Simulation summary

According to r2SCAN+rVV10, Ta₈Mo₄SbSe₂₃ (space group Cm) has a ρ_calc of 8.05 g/cm3, an energy above the convex hull of competing phases of 21 meV atom⁻¹, an E_coh of 5.15 eV atom⁻¹ and a density of states at the Fermi level of 0.31 per eV per atom.

At the DFT-r2SCAN level, Y₃ThN₃F₂ (space group R3m) shows a ρ_calc of 7.20 g/cm3, an E_coh of 6.39 eV atom⁻¹ and a density of states at the Fermi level of 0.23 per eV per atom.

At the r2SCAN+rVV10 level, Cs₂HfSe₃ (space group Cmcm) shows a ρ_calc of 5.18 g/cm3, an energy above the convex hull of competing phases of -70 meV atom⁻¹ and an E_coh of 4.35 eV atom⁻¹.

According to DFT-r2SCAN, La₈RuTa₇O₃₁N (space group P1) has a ρ_calc of 7.56 g/cm3, an energy above the convex hull of competing phases of 52 meV atom⁻¹ and an E_coh of 7.16 eV atom⁻¹.

At the DFT-r2SCAN level, ScSe (scandium monoselenide) (space group R3m) shows a ρ_calc of 5.03 g/cm3, an energy above the convex hull of competing phases of 39 meV atom⁻¹, an E_coh of 5.07 eV atom⁻¹ and a density of states at the Fermi level of 0.28 per eV per atom.

According to DFT-r2SCAN, ScHf₁₁N₁₂S₆ (space group P31m) has a ρ_calc of 9.22 g/cm3, an energy above the convex hull of competing phases of 52 meV atom⁻¹, an E_coh of 6.94 eV atom⁻¹ and a density of states at the Fermi level of 0.15 per eV per atom.

At the DFT-r2SCAN level, CuAlP4 (space group P21/c) shows a ρ_calc of 3.13 g/cm3, an energy above the convex hull of competing phases of 63 meV atom⁻¹ and an E_coh of 3.80 eV atom⁻¹.

At the r2SCAN+U level, Cu₂MoO₄ (space group P4/nbm) shows a ρ_calc of 5.09 g/cm3 and an energy above the convex hull of competing phases of 114 meV atom⁻¹.